## Au₂Zn₂Bi (I4/mmm)
r²SCAN results
6p orbital population per Bi atom (occupied states): 3.5
centroid of the occupied Bi 6p PDOS (EF = 0): -3.13 eV

## HfVB₂ (Amm2)
r²SCAN results
elastic stiffness constant C11: 522 GPa
elastic stiffness constant C12: 84.7 GPa
elastic stiffness constant C13: 107 GPa
elastic stiffness constant C22: 406 GPa
elastic stiffness constant C23: 139 GPa
elastic stiffness constant C33: 384 GPa

## Ta₅W₄Mo (P4/mmm)
r²SCAN results
theoretical band-gap energy: 0.00 eV

## Tl₂CdI₂Cl₂ (I4/mmm)
r²SCAN+rVV10 results
electron DOS mass mde: 0.35 m_e
NC (300 K): 5.1e+18 cm⁻³
splitting between the lowest and second-lowest conduction bands: 1.81 eV
hole mass: 1.4 m_e
DOS effective mass m*_DOS (holes): 4.9 m_e
effective density of states in the valence band at 300 K: 2.7e+20 cm⁻³